Simulation summary

the Ir4 Os1 Rh6 (51-1) surface [C2/m, #12] was studied in RPBE, where its dissociative adsorption barrier of gas-phase N<sub>2</sub> (RPBE) equals 1.91 eV, its RPBE activation energy for N<sub>2</sub>* dissociation equals 2.16 eV, its transition-state energy E<sub>TS</sub> for dissociative adsorption of N<sub>2</sub> with the RPBE functional equals 1.91 eV, its ΔE<sub>ads</sub> of undissociated N<sub>2</sub> at the RPBE level equals -0.25 eV and its RPBE dissociative adsorption energy of N<sub>2</sub> (adjacent fragments) equals 0.26 eV. The (100) surface of LaNiAl [C2/m] was studied in RPBE (remark: on (100), nearest to Al), where its dissociative adsorption barrier of gas-phase N<sub>2</sub> (RPBE) equals 0.37 eV, its RPBE activation energy for N<sub>2</sub>* dissociation equals 0.57 eV and its RPBE dissociative adsorption energy of N<sub>2</sub> (adjacent fragments) equals -1.83 eV. Within RPBE, the In1 Rh2 Th2 (201) surface [P4/mbm, #127] is found to have a dissociative adsorption barrier of gas-phase N<sub>2</sub> (RPBE) of 0.73 eV, a transition-state energy E<sub>TS</sub> for dissociative adsorption of N<sub>2</sub> with the RPBE functional of 0.73 eV and a RPBE dissociative adsorption energy of N<sub>2</sub> (adjacent fragments) of -0.17 eV. the B4 La2 Ru5 (010) surface [Fmmm, #69] was studied in RPBE, where its dissociative adsorption barrier of gas-phase N<sub>2</sub> (RPBE) equals 1.71 eV, its RPBE activation energy for N<sub>2</sub>* dissociation equals 2.08 eV, its ΔE<sub>ads</sub> of undissociated N<sub>2</sub> at the RPBE level equals -1.13 eV and its RPBE dissociative adsorption energy of N<sub>2</sub> (adjacent fragments) equals -0.33 eV. Within RPBE, the Ga2 Ni2 Si1 (01-12) surface [P-3m1, #164] (remark: on (01−12), nearest to Si) is found to have a dissociative adsorption barrier of gas-phase N<sub>2</sub> (RPBE) of 2.96 eV, a transition-state energy E<sub>TS</sub> for dissociative adsorption of N<sub>2</sub> with the RPBE functional of 2.96 eV and a RPBE dissociative adsorption energy of N<sub>2</sub> (adjacent fragments) of 1.78 eV. the La2 Ni2 Zn1 (100) surface [C2/c, #15] was studied in RPBE, where its dissociative adsorption barrier of gas-phase N<sub>2</sub> (RPBE) equals 0.00 eV, its RPBE activation energy for N<sub>2</sub>* dissociation equals 0.46 eV, its ΔE<sub>ads</sub> of undissociated N<sub>2</sub> at the RPBE level equals -0.90 eV and its RPBE dissociative adsorption energy of N<sub>2</sub> (adjacent fragments) equals -2.14 eV. Within RPBE, the B4 Lu2 Ru5 (010) surface [Fmmm, #69] is found to have a dissociative adsorption barrier of gas-phase N<sub>2</sub> (RPBE) of 0.00 eV, a RPBE activation energy for N<sub>2</sub>* dissociation of 0.99 eV, a transition-state energy E<sub>TS</sub> for dissociative adsorption of N<sub>2</sub> with the RPBE functional of -0.11 eV, a ΔE<sub>ads</sub> of undissociated N<sub>2</sub> at the RPBE level of -1.10 eV and a RPBE dissociative adsorption energy of N<sub>2</sub> (adjacent fragments) of -1.44 eV. Within RPBE, the Dy1 La1 Ni4 (100) surface [F-43m, #216] (remark: on (100), nearest to Ni) is found to have a dissociative adsorption barrier of gas-phase N<sub>2</sub> (RPBE) of 0.40 eV, a RPBE activation energy for N<sub>2</sub>* dissociation of 0.95 eV, a transition-state energy E<sub>TS</sub> for dissociative adsorption of N<sub>2</sub> with the RPBE functional of 0.40 eV and a RPBE dissociative adsorption energy of N<sub>2</sub> (adjacent fragments) of -0.92 eV.